Computed values

compound  space group  functional  remark  energy of mixing from CsF and CsI in the Fm-3m structure [meV/atom]
Cs2 F1 I1  P4/mmm, #123  GGA-PBEsol  doubtful: the cell and its end members may not have kept one structure  227.0
Cs4 F3 I1  Pm-3m, #221  GGA-PBEsol  doubtful: the cell and its end members may not have kept one structure  246.7